DFT results

Compound	System	Theory	Remark	Result
freestanding Hf0.5Zr0.5O2 membrane with (111) faces and 6 cation layers, derived from the polar oIII polymorph (Pca2_1)	polar axis c, Hf and Zr in alternate planes, with 1 × (OH⁻ added on the positive face and H⁺ added on the negative face), doped with 2 Y for Hf and 1 O vacancy per 45 Å² cell, dopants in the middle layers	LDA on r2SCAN+rVV10 geometries	not checked against measurements; the doped film is only metastable; sensitive to the arrangement of H; its sign can depend on which middle layer the dopants took	doping-induced change in the vacuum level difference (positive polar surface minus negative polar surface) 0.09 eV
freestanding Hf0.5Zr0.5O2 membrane with (111) faces and 6 cation layers, derived from the polar oIII polymorph (Pca2_1)	polar axis c, Hf and Zr in alternate planes, with 1 × (OH⁻ added on the positive face and H⁺ added on the negative face), doped with 2 La for Hf and 1 O vacancy per 45 Å² cell, dopants in the outermost cation layer at the polarization's positive face	PBEsol on r2SCAN+rVV10 geometries	not checked against measurements; sensitive to the arrangement of H	doping-induced change in the vacuum level difference (positive polar surface minus negative polar surface) -1.26 eV
M-phase (P21/c) ZrO2 (-111) film with 6 layers of metal ions and vacuum on both sides	with 2 H2O taken up on each face, doped with 1 La for Zr and 1 interstitial H per 44 Å² cell, dopants in the second cation layer	r2SCAN+rVV10	not checked against measurements; sensitive to the arrangement of H	dopant-induced shift in the vacuum-level step ΔE_vac (dopant side minus far side) -0.24 eV
freestanding Hf0.5Zr0.5O2 membrane with (111) faces and 6 cation layers, derived from the polar oIII polymorph (Pca2_1)	polar axis c, Hf and Zr in alternate planes, with 1 × (OH⁻ added on the positive face and H⁺ added on the negative face), doped with 1 Sr for Hf and 1 O vacancy per 45 Å² cell, dopants in the outermost cation layer at the polarization's positive face	LDA on r2SCAN+rVV10 geometries	not checked against measurements; includes a lasting rearrangement of the host; sensitive to the arrangement of H	doping-induced change in the vacuum level difference (positive polar surface minus negative polar surface) -0.96 eV